* Rb2Pb2Te3 [I213], (301) surface: r²SCAN+rVV10 (remark: perhaps lowered by a distortion) surface energy 0.3 J/m2
* Cd₈Be₈O₁₅Se [C2, No. 5]: r²SCANh magnetic moment per atom 0.0 μB per atom
* CuGeAs₂ [I-42d, No. 122]: r²SCAN+rVV10 calculated E_g 0.0 eV
* TiVSiC [P-6m2, No. 187]: DFT-r2SCAN volume 12 Å3/atom
* Ca11(CN2)2N6 [P42/mnm]: DFT-r2SCAN modulus of rigidity 32 GPa, Young's modulus of elasticity 83 GPa
* Th₅AsS₄ (010) surface [Immm, No. 71]: DFT-r2SCAN E_vac − E_F 2.3 eV
* orthorhombic ruthenium diboride (110) surface: RPBE E_vac − E_F 5.1 eV
* calcium trisulfide [P-42₁m, No. 113]: DFT-HSE06 calculated E_g 2.6 eV